Calculated properties

* OH-terminated α-cristobalite SiO2(101) with 4.9 single Si-OH groups per nm², band of the bend of OH bonded to Si (mixed with the Si-O stretch of OH bonded to Si; the higher in wavenumber of 2 such; one mode per cell) at the reacting site before the step O-HfCl3* + iPrOH → O-HfCl2(OiPr)* + HCl (earlier: HfCl4 binds at O-H and loses Cl as HCl), cell covering 1.6 square nanometres: r²SCAN+rVV10 (remark: such values missed their lab check in r2SCAN+rVV10) harm. freq. 911 cm-1
* NH2/NH-terminated β-Si3N4(0001) (6.0 NH2 nm⁻², 6.0 NH nm⁻²), band of the rock of CH3 bonded to Si (the lower in wavenumber of 2 such; one mode per cell) at the reacting site after the step N-H* + SiMe2(NMe2)2 → N-SiMe2(NMe2)* + HNMe2, cell covering 1.5 square nanometres: r²SCAN+rVV10 (remark: such values missed their lab check in r2SCAN+rVV10; the product may have lower forms) harm. freq. 750 cm-1, vibrational wavenumber in the harmonic approximation with hydrogen exchanged for deuterium 577 cm-1
* Ru(0001)-(2×2)-O (hcp hollow, 1/4 ML), band of the umbrella of CH3 bonded to Ru (one mode per cell) at the reacting site after the step Pt(MeCp)Me3 → Pt(MeCp)Me2* + Me*, cell covering 1.0 square nanometres: DFT (PBEsol) (remark: such values missed their lab check in r2SCAN+rVV10; the product may have lower forms) harm. freq. 1098 cm-1
* o-HfO2 (Pca2_1), O_i-H_i pair, charge -1, at a 3-fold site of O, C1 symmetry, local vibrational mode: the 2nd highest of 3, a bend or wag of H across its bond to O: HSE06 at r²SCAN's lattice harm. freq. 1118 cm-1